{"formula": "hexagonal Al5 W1", "sg": "P6_322, no. 182", "case": "0.2 at.% excess W", "xc": "r2SCAN + dilute-defect thermodynamics", "remark": "this method missed its lab check on diffusion in compounds; a lower path may exist", "apparent basal-plane diffusion activation energy at 300 °C, W antisite–vacancy complex mechanism, formation plus migration [eV]": 2.89, "effective Ea of diffusion by the divacancy mechanism at 300 °C, basal plane, sum of formation and migration energies [eV]": 8.22}